Simulation summary

Calculations on Li3Rh [#164] with r2SCAN+D4 yield a ρ0λ along the worst transport axis of 26.0 10⁻¹⁶ Ω m² and an ωp,max/ωp,mid of 1.9. With a sum over the Fermi surface (r2SCAN on LDA's structure, without spin-orbit coupling), we obtain for Ni3GaTe2 [#194] a ρ0λ along the worst transport axis of 51.2 10⁻¹⁶ Ω m² and a spin polarization P of the electric current (P < 0 for minority spin) of 0.0 %.